DFT results

PBEsol run on CsO3Cl (space group Pnma, orthorhombic), biaxial ε∥ = +1.2%, (001) plane finished: CBM effective mass = 2.15 mₑ